Simulation summary

[r²SCAN] orthorhombic MgMnPt2 [No. 47], +2.25% uniaxial strain along [110]: d_max from Mg to its first coordination shell = 3.003 Å, average strain perpendicular to the loading direction = -0.760 %
[r²SCAN] monoclinic SrTiF5 [No. 15]: frequency of the highest optical mode at Γ in the computed cell = 578.9 cm-1, largest local spin magnetic moment μ_spin = 0.758 μ_B
[optB88-vdW] trigonal HfSeTe [No. 156], +2% biaxial strain in the (0001) plane (remark: without LO-TO splitting): highest optical phonon frequency at Γ = 180 cm-1
[GGA-PBEsol] K2CaSnGeS4 [Cm]: cell volume per atom = 25.6 Å^3/atom
[MS1] tetragonal SrMgZn [No. 129]: density of states N(E) averaged over approximately E_F ± 0.2 eV = 0.657 states/eV per atom
[SevenNet-l3i5 (machine-learned potential)] Sn3Si7 [I-4m2]: B_0 = 68 GPa
[r²SCAN] cubic HfRe [No. 221], on the lattice of TiRe: electrical resistivity at 300 K = 3.3 μΩ cm
[GGA-PBEsol] triclinic CaPb3Ga4O10 [No. 1]: ΔE_f = -1.71 eV atom⁻¹